First-principles data

Task: estimate the r2SCAN+rVV10 shifted to the HSE06 gap result for CsGaCl4 [Pnma].
Answer: refractive index at long wavelengths 1.65, electronic permittivity 2.72, refractive index at 589 nm 1.67, birefringence at long wavelengths 0.014, birefringence at 589 nm 0.014 and Abbe number 48

Q: What does r2SCAN+rVV10 give for MnSn2Te3 [Pnma]?
A: The mean Bader basin volume (Mn) is 15.6 Å³, the mean Bader basin volume (Sn) is 28.4 Å³ and the mean Bader basin volume (Te) is 39.8 Å³.

Task: estimate the r²SCAN result for ordered IrGa$_{0.5}$Al$_{0.5}$ [P4/mmm].
Answer: electrons per atom (filled shells, Ir 5d) 8.2, band centre from the Fermi level (filled shells, Ir 5d) -4.09 eV, electrons per atom (filled shells, Ga 4s) 1.0, band centre from the Fermi level (filled shells, Ga 4s) -9.22 eV, electrons per atom (filled shells, Ga 4p) 2.2 and band centre from the Fermi level (filled shells, Ga 4p) -5.91 eV

Q: What does r2SCAN+U shifted to the HSE06 gap give for F$_{11}$NaTiZr$_2$ [C2/m]?
A: The refractive index at 589 nm (nearly perpendicular to the bc plane) is 0.81, the refractive index at 589 nm (at 6° from c) is 1.70 and the refractive index at 589 nm (along b) is 1.84.